With rev-vdW-DF2 with spin-orbit coupling, we obtain for monolayer H-WTe2 on a polar monolayer of α-In2Se3 (2×2 on √3×√3 cells, rotated by 30°, the polar layer strained to fit, the polar layer's dipole away from H-WTe2, which lies on its sixfold side) (remark: not checked against measurements; rough, as the gap is nearly or fully closed) a valence band edge of H-WTe2 relative to the vacuum below the polar layer of -4.120 eV and a conduction band edge of H-WTe2 relative to the vacuum below the polar layer of -3.295 eV.